Compound	Symmetry	Case	Functional	Result	experiment
ThNdP3Se	P2/m	-	DFT (r2SCAN)	density 6.52 g/cm³	-
Sc4O4SeS	P-6m2	-	r2SCAN+rVV10	density 4.27 g/cm³; energy above competing phases 1 meV/atom; cohesive energy 6.74 eV/atom	-
UWO6	P-1	-	r2SCAN+rVV10	density 7.46 g/cm³; energy above competing phases 39 meV/atom; cohesive energy 6.68 eV/atom	-
CsNiAs	Pnma	-	DFT (r2SCAN)	density 4.84 g/cm³; energy above competing phases 6 meV/atom; cohesive energy 3.18 eV/atom; states at Fermi level 0.47 per eV per atom	-
BiTlO3	R3c	-	DFT (r2SCAN)	density 9.84 g/cm³; energy above competing phases 28 meV/atom; cohesive energy 3.56 eV/atom	-
La3CO2	P-3m1	-	r2SCAN+rVV10	density 6.92 g/cm³; energy above competing phases 40 meV/atom; cohesive energy 6.53 eV/atom; states at Fermi level 0.24 per eV per atom	-
Pb2CaO5	C2/c	-	r2SCAN+rVV10	density 7.34 g/cm³; energy above competing phases 129 meV/atom; cohesive energy 4.35 eV/atom	-
CuPtCo2	R-3m	-	DFT (r2SCAN)	density 12.82 g/cm³; cohesive energy 4.87 eV/atom; states at Fermi level 0.491 per eV per atom	-
trigonal BaSi2	-	no spin	r2SCAN+rVV10	density 4.25 g/cm³; cohesive energy 4.41 eV/atom; states at Fermi level 0.28 per eV per atom	BaSi2 (high-pressure form, EuGe2 type, P-3m1): density = 4.26 g/cm³
Ca8H	Fm-3m	-	DFT (r2SCAN)	density 1.60 g/cm³; cohesive energy 2.18 eV/atom; states at Fermi level 0.796 per eV per atom	-
CaHF13As2	P2_1/c	-	DFT (r2SCAN)	density 3.15 g/cm³; energy above competing phases 1 meV/atom; cohesive energy 3.86 eV/atom	-
Cu5TeCl3	R3m	-	r2SCAN+rVV10	density 5.22 g/cm³; energy above competing phases 204 meV/atom; cohesive energy 3.25 eV/atom	-
LaRhBi	Pnma	-	DFT (r2SCAN)	density 10.09 g/cm³; energy above competing phases 37 meV/atom; cohesive energy 4.74 eV/atom; states at Fermi level 0.89 per eV per atom	-
IrCuK2Cl6	R-3	-	rev-vdW-DF2	density 4.04 g/cm³; energy above competing phases 53 meV/atom	-
Ba2IrI2	R-3m	-	rev-vdW-DF2	density 5.66 g/cm³; energy above competing phases 551 meV/atom; states at Fermi level 1.14 per eV per atom	-
Tc2MoHf	Fm-3m	-	r2SCAN+rVV10	density 12.34 g/cm³; energy above competing phases -34 meV/atom; cohesive energy 6.82 eV/atom; states at Fermi level 0.35 per eV per atom	-